{"formula": "Ir(CH2CH)–acac bond cleavage in Ir(CH2CH)(acac)*, leaving Ir(CH2CH)* and acac*, on Ir(100)", "case": "acac: acetylacetonate", "xc": "harmonic transition-state theory on RPBE//rev-vdW-DF2", "log10 of the forward rate constant in s⁻¹ (200 °C)": 6.2, "log10 of the forward rate constant in s⁻¹ (300 °C)": 7.6, "log10 of the forward rate constant in s⁻¹ (400 °C)": 8.5, "log10 of the backward rate constant in s⁻¹ (300 °C, per site at unit coverages)": 6.5}
{"formula": "H interstitial near the amorphous HfO2/monolayer WSe2 interface", "case": "at a depth of 0.3 Å inside the single-layer WSe2 measured from interface 1, with 1 O bond(s) in the +1 charge state and 1 Hf bond(s) in the -1 charge state", "xc": "HISS", "remark": "one site in one model; one charge is only metastable; the same calculation in HSE06 missed its lab check", "transition level above valence band of monolayer WSe2 (+1/0) [eV]": 3.49, "transition level above valence band of monolayer WSe2 (0/-1) [eV]": -0.07}
{"formula": "baddeleyite (ZrO2)", "case": "point defect C(i), total spin moment of 1 μB in the -3 charge state and 0 μB in the -4 charge state, with a metastable structure in the -4 charge state", "xc": "HSE", "remark": "one charge is never the lowest (negative U); the same atoms are lower as another defect", "mass-weighted displacement ΔQ between the charge states (-3/-4) [amu^½ Å]": 5.89, "largest displacement of an atom between the charge states (-3/-4) [Å]": 0.47}
{"formula": "NiAl", "sg": "Pm-3m, cubic", "case": "random distribution of Cu on the Ni sublattice, Ni-site fraction 12%, overall site fraction 6.1/100", "xc": "GGA-PBEsol", "typical distance from Cu to the nearest Cu [Å]": 3.65, "typical distance from Cu to the nearest Ni [Å]": 2.84, "typical distance from Cu to the nearest Al [Å]": 2.50, "typical distance from Ni to the nearest Ni [Å]": 2.85, "typical distance from Ni to the nearest Al [Å]": 2.47, "typical distance from Al to the nearest Al [Å]": 2.83}
{"formula": "GaN", "case": "In(Ga)–F(i), charge 0, spin 1/2, about C1 symmetry, nucleus: Ga with 4 N at 1.90 to 1.93 Å, 1.9 Å from the atom with the most spin", "xc": "DD-PBE0 on HSE06 geometries", "remark": "this charge is never the stable one", "net spin on the atom (in its Voronoi cell) [electrons]": -0.004}
{"formula": "ZnSnO3 (amorphous)", "case": "reaction Zn-O + H2 → Zn-H + H-O of one molecule with one Zn-O bond, at one representative 1.99 Å Zn–O bond, attacked Zn coordinated by 4 O, leaving O by 4 Zn at 90°, 109° and 113° to that bond", "xc": "r²SCAN+rVV10", "remark": "this method missed its lab check on reaction energies; a learned potential made the glass; other bonds change too; the search is unsure in glasses with a metal; reducing the cations instead may be far more favourable", "free energy of reaction (each gas at 1 bar, 25 °C) [eV]": 1.36, "free energy of reaction (each gas at 1 bar, 400 °C) [eV]": 1.86, "free energy of reaction (each gas at 1 bar, 900 °C) [eV]": 2.53}
{"formula": "β-Si3N4", "sg": "P63/m", "case": "Si on N's site next to interstitial H, on the N site with 3 Si neighbours at a mean 1.74 Å, net spin 1 μB at charge +1 and 0 μB at charge 0", "xc": "HSE", "remark": "one charge is never the lowest (negative U); such values missed their lab check", "relaxation energy (charge +1, from the geometry of charge 0) [eV]": 1.17, "Huang Rhys factor (charge +1, from the geometry of charge 0)": 23, "effective phonon energy (charge +1, along the +1/0 configuration coordinate) [meV]": 45, "relaxation energy (charge 0, from the geometry of charge +1) [eV]": 1.40, "Huang Rhys factor (charge 0, from the geometry of charge +1)": 28, "effective phonon energy (charge 0, along the +1/0 configuration coordinate) [meV]": 45}
{"formula": "single Ni adatom supported on a WS2 monolayer sheet", "xc": "r²SCAN+rVV10", "distance to the nearest S atom (at its lowest site) [Å]": 2.10, "height above the clean surface's outermost atom (at its lowest site) [Å]": 0.95, "Bader charge (at its lowest site) [e]": 0.38, "magnitude of its Hirshfeld spin moment (at its lowest site) [μB]": 0.00}
{"formula": "zinc-blende CdTe", "sg": "F-43m", "case": "interstitial Cu, with the pure elements as reservoirs", "xc": "HSE", "remark": "a lower state may be missing; not checked against measurements", "formation energy with Fermi level in mid gap [eV]": 0.68, "most stable charge with Fermi level in mid gap [e]": 1, "formation energy with Fermi level at valence band top (charge +1) [eV]": -0.11}
{"formula": "the gas-phase protolysis SiCl4 + (CH3)2NNH2 → SiCl3NHN(CH3)2 + HCl", "xc": "ωB97X-D3(BJ)", "Si-N distance (new bond in the first product) [Å]": 1.68, "Si-N Mayer bond order (new bond in the first product)": 1.29, "Hirshfeld charge on the Si in the first product [e]": 0.37, "H-Cl distance (new bond in the second product) [Å]": 1.28, "H-Cl Mayer bond order (new bond in the second product)": 0.99}
{"formula": "amorphous Ga-Zn oxide (Ga:Zn = 5:1)", "case": "O atom (neighbours Ga at 1.83 Å (which has 4 O), Ga at 1.92 Å (4 O), Ga at 1.96 Å (5 O), Zn at 2.39 Å (5 O); 3.71 Å from the defect) at an O vacancy (charge +2; the missing O was bonded to 3 Ga; nearest metals Ga at 1.9 Å, Ga at 2.6 Å, Ga at 2.8 Å, Ga at 3.0 Å and Ga at 3.0 Å), 1 eV broadening, energy scale calibrated to ZnO's measured peak", "xc": "LAK with a full core hole on r²SCAN geometries", "remark": "not checked against measurements; a learned potential made the glass; includes a lasting rearrangement of the glass", "peak cross-section of the O K-edge absorption (1st of 3 peaks) [Mb]": 0.89, "peak cross-section of the O K-edge absorption (2nd of 3 peaks) [Mb]": 1.21, "peak cross-section of the O K-edge absorption (3rd of 3 peaks) [Mb]": 0.48}
{"formula": "adsorbed Si2Cl6 on Sc–Si-terminated ScSi(010) (lattice constants ordered c < a < b)", "xc": "detailed balance with unit sticking on RPBE//rev-vdW-DF2", "remark": "the same calculation in rev-vdW-DF2 missed its lab check on binding energies; some starts fell apart, so it may be short-lived", "log10 of the desorption rate constant in s⁻¹ (200 °C)": -5.7, "log10 of the desorption rate constant in s⁻¹ (300 °C)": -1.8, "log10 of the desorption rate constant in s⁻¹ (400 °C)": 0.9}
{"formula": "the reaction SiH3CH3* → CH3* + SiH3* on Co/Si-terminated CoSi(100) precovered with 3.4 CH2CHCH2 per nm²", "case": "1.17 nm² cell", "xc": "optB88-vdW//rev-vdW-DF2", "remark": "the same calculation in rev-vdW-DF2 missed its lab check on clean surfaces' barriers; the layer rearranges into a higher form than its reference, and a lower one may exist", "activation barrier from the adsorbed reactant [eV]": 1.20, "reverse activation barrier from the separately adsorbed products [eV]": 0.85, "energy of the transition state relative to the gas-phase reactant [eV]": 0.54}
{"formula": "gaseous AsCl2(OiPr)", "case": "name: dichloro(isopropoxy)arsine", "xc": "CCSD(T)//ωB97X-D3(BJ)", "remark": "not checked against measurements; the ion is at best metastable", "adiabatic ionization energy [eV]": 9.76}
{"formula": "an O vacancy with added NH near the interface of amorphous Al2O3 on monolayer MoS2", "case": "1.5 Å into the amorphous Al2O3 from interface 1", "xc": "HISS", "remark": "one site in one model; shallow levels aren't counted", "stable charge with the Fermi level at the VBM of monolayer MoS2 [e]": 1, "stable charge with the Fermi level at the CBM of monolayer MoS2 [e]": 0.00}
{"formula": "ordered Hf0.5Zr0.5O2", "sg": "Pc, monoclinic", "case": "Sc(Hf)–Si(Hf), polar orthorhombic phase, Hf and Zr in alternate (001) planes, charge 0, spin 1/2, about C1 symmetry, nucleus: O with 1 Si at 1.88 Å, 1 Hf at 2.10 Å and 1 Zr at 2.24 Å, 2.21 Å from the atom with the most spin", "xc": "HSE", "remark": "a lower, rearranged state exists", "net p spin on the atom (in its PAW sphere) [electrons]": 0.213}
{"formula": "amorphous Ga-Zn oxide (Ga:Zn = 2:1)", "case": "O atom (bonded to 2 Ga and 1 Zn; 2.85 Å from the defect) at interstitial H (charge -1; as H on metal; nearest metals Ga at 1.6 Å, Ga at 2.0 Å, Ga at 2.5 Å, Ga at 3.1 Å and Zn at 3.4 Å)", "xc": "LAK on r²SCAN geometries", "remark": "such values missed their lab check; a learned potential made the glass; usually not the lowest form at this charge", "quadrupole coupling C_Q of ¹⁷O [MHz]": 4.20}
{"formula": "W", "sg": "Im-3m, cubic", "case": "ordered alloy with Sc substituting for 1 of 16 W atoms, W15Sc (Pm-3m), neutral cell, [100] uniaxial tension with lateral and shear stresses relaxed", "xc": "r²SCAN", "true tensile stress (at 15% tensile strain) [GPa]": 31.3, "true tensile stress (at 17.5% tensile strain) [GPa]": 31.0, "true tensile stress (at 20% tensile strain) [GPa]": 29.6}
{"formula": "bare tetragonal SrTiO3(001), TiO2-ended", "case": "ordered monolayer of the alcohol C4H10O (R-OH → RO* + H*, R = butyl, H* on a surface anion), 1-molecule cell, 3.3 molecules/nm²", "xc": "rev-vdW-DF2", "number of gauche bonds in the tails [per cell]": 0, "mean number of bonds to the surface [per molecule]": 1, "bond length from the molecule's O to the surface's Ti [Å]": 1.83}
{"formula": "OH-terminated α-cristobalite SiO2(101) with 4.9 single Si-OH groups per nm²", "case": "band of the antisymmetric Hf-O stretch of OH bonded to Hf (one mode per cell) at the reacting site before the step Hf-O-H* + Zr(NMe2)4 → Hf-O-Zr(NMe2)3* + HNMe2 (earlier: HfCl4 binds at O-H and loses Cl as HCl, then H2O replaces the grafted group's Cl with OH, releasing HCl (three times)), slab model with a cell area of 1.6 nm²", "xc": "rev-vdW-DF2", "remark": "such values missed their lab check in r2SCAN+rVV10; less sure, as it couples to atoms that were held", "harmonic wavenumber [cm-1]": 534}
{"formula": "Hf", "sg": "P6_3/mmc, hexagonal", "case": "Zr solute", "xc": "PBEsol on r²SCAN geometries", "remark": "the same calculation in r2SCAN missed its lab check on differences between solutes", "equilibrium activation energy of diffusion by vacancies, from its most stable site [eV]": 3.24}
{"formula": "pristine Cu2O (111) facet", "case": "C atom (in C4H10Ga; bonded to 3 H and C; one of 2 alike) of reacted GaEt3 (split into C4H10Ga (on O) and C2H5CuO (with CuO from the slab, with no bond to the surface)), surface coverage 0.81 nm⁻²", "xc": "r²SCAN on r²SCAN+rVV10 geometries", "remark": "another termination may be more stable; the surface is metastable, as it has a lower form; includes a rearrangement of the slab; other products may be lower", "Bader charge of C (ground state) [e]": 0.01, "Bader charge of C (with the core hole, counting its charge) [e]": -1.11, "adsorbate's gain of Bader electrons with the core hole (which overstates the charge transfer)": 0.13, "range of the initial-state C 1s shifts over the like atoms (highest less lowest) [eV]": 0.12}
{"formula": "one Br atom + pristine monolayer graphene (free-standing)", "xc": "rev-vdW-DF2 on r²SCAN+rVV10 geometries", "remark": "r2SCAN+rVV10 missed the one such barrier measured; bonds of the sheet break open; may not be converged; partly strain, at r2SCAN+rVV10's lattice constant", "energy relative to the free atom (at the transition state for passing through) [eV]": 13.19, "energy relative to ½ Br2 (at the transition state for passing through) [eV]": 14.43}
{"formula": "diamond cubic Si", "sg": "Fd-3m", "case": "Au on Si's site next to B on Si's site, net spin 2 μB at charge 0 and 3 μB at charge -1", "xc": "r²SCAN", "remark": "the spin is unsure; the pair isn't bound at some charges; such values missed their lab check", "relaxation energy (charge 0, from the geometry of charge -1) [eV]": 0.05, "Huang Rhys factor (charge 0, from the geometry of charge -1)": 2.4, "effective phonon energy (charge 0, along the 0/-1 configuration coordinate) [meV]": 20, "relaxation energy (charge -1, from the geometry of charge 0) [eV]": 0.06, "Huang Rhys factor (charge -1, from the geometry of charge 0)": 2.9, "effective phonon energy (charge -1, along the 0/-1 configuration coordinate) [meV]": 21}
{"formula": "a shorted capacitor of polar (Pca21) HfO2 (001) between O-ended RuO2(100) electrodes", "case": "8 cation planes thick, rutile RuO2 strained to fit the film, abrupt single-domain model, polarization counted from cubic fluorite, polarized from bottom to top, with one O moved from the film's outermost layer into the electrode at the bottom interface, one per 79 Å², neutral cell, planes counted from the interface that the polarization points away from", "xc": "r²SCAN+rVV10", "remark": "not checked against measurements; an electrode reconstructed", "density of states at the Fermi level in cation plane 1 [per eV per cation]": 0.056, "density of states at the Fermi level in cation plane 2 [per eV per cation]": 0.0040, "density of states at the Fermi level in cation plane 3 [per eV per cation]": 0.00040, "density of states at the Fermi level in cation plane 4 [per eV per cation]": 3e-05, "density of states at the Fermi level in cation plane 5 [per eV per cation]": 1.6e-05, "density of states at the Fermi level in cation plane 6 [per eV per cation]": 0.00018}
{"formula": "gaseous Al2Cl6", "case": "name: aluminium trichloride dimer", "xc": "G0W0@ωB97X-D3(BJ)//ωB97X-D3(BJ)", "remark": "not checked against measurements", "binding energy of occupied level 2 (counted from the highest, with levels of like energy grouped) [eV]": 12.5, "binding energy of occupied level 3 (counted from the highest, with levels of like energy grouped) [eV]": 12.8, "binding energy of occupied level 4 (counted from the highest, with levels of like energy grouped) [eV]": 13.3, "binding energy of occupied level 5 (counted from the highest, with levels of like energy grouped) [eV]": 14.0, "binding energy of occupied level 6 (counted from the highest, with levels of like energy grouped) [eV]": 14.8, "binding energy of occupied level 7 (counted from the highest, with levels of like energy grouped) [eV]": 15.5}
{"formula": "the aqueous cleavage of the Ti-O bond of Ti(OH)F2-OTi(OH)3 (a cluster model of TiO2) by HCl", "case": "3 further explicit waters, etchant at 1 mol/L, its parts already together, a path on which the metal first binds the new group", "xc": "PBE0-D3(BJ)/SMD//B3LYP-D4", "remark": "this method missed its lab check; the vibrations don't confirm a saddle; includes the metal's uptake of water; the metal may hold too few waters; forms with a further bridge, which can be much lower, were left out", "Gibbs energy of the first transition state relative to the separated reactants (Ti-Cl forms, 25 °C) [kJ/mol]": 21.0}
{"formula": "reactant-side complex (gas-phase ligand exchange, BBr(CH3)2 + Al(CH3)3 → B(CH3)3 + Al(CH3)2Br)", "case": "2S+1 = 1", "xc": "ωB97X-D3(BJ)", "B-Br distance (bond that the reaction breaks) [Å]": 1.98, "B-Br Mayer bond order (bond that the reaction breaks)": 1.09, "Al-C distance (bond that the reaction breaks) [Å]": 1.97, "Al-C Mayer bond order (bond that the reaction breaks)": 1.02, "B-C distance (bond that the reaction forms) [Å]": 3.25, "B-C Mayer bond order (bond that the reaction forms)": 0.04}
{"formula": "NiSi2", "sg": "Fm-3m", "case": "K migration by the vacancy mechanism, on Si's site, paired with a vacancy of Si, rich limits set by the pure elements or spontaneous vacancies, ignoring other compounds", "xc": "r²SCAN", "remark": "this method missed its lab check; diffusion in real samples may be far faster", "activation energy of diffusion with equilibrium vacancies (Ni-rich) [eV]": 0.47, "activation energy of diffusion with equilibrium vacancies (Si-rich) [eV]": 0.64}
{"formula": "Al3Ir", "sg": "P63/mmc", "case": "free-standing 1.35 nm diameter [2-1-10] nanowire, 40 atoms per repeat, as Al30Ir10", "xc": "PBEsol + non-self-consistent spin-orbit coupling on rescaled r²SCAN geometries", "density of states at the Fermi level [states/(eV atom)]": 0.318}
{"formula": "a-InGaZnO (In:Ga:Zn = 3:2:1)", "case": "Zn atom (bonded to 4 O; 2.35 Å from the defect) at an O vacancy holding one H (charge -1; as H on metal; the missing O was bonded to 2 In, 1 Ga and 1 Zn; nearest metals Ga at 2.1 Å, In at 2.1 Å, Zn at 2.5 Å, In at 2.5 Å and In at 3.6 Å)", "xc": "LAK on r²SCAN geometries", "remark": "such values missed their lab check; a learned potential made the glass; metals trap two of the electrons, and in HSE06 such forms are almost never as stable as charge +1; includes a lasting rearrangement of the glass; the sign means little, as η is near 1", "quadrupole coupling C_Q of ⁶⁷Zn [MHz]": 17.4}
{"formula": "Ta(NMe2)5 adsorbed on bare GaAs(110)", "case": "coverage 0.74 per nm², intact", "xc": "rev-vdW-DF2//r²SCAN+rVV10", "remark": "the same calculation in r2SCAN+rVV10 missed its lab check", "adsorption energy (negative if bound) [eV]": -0.95}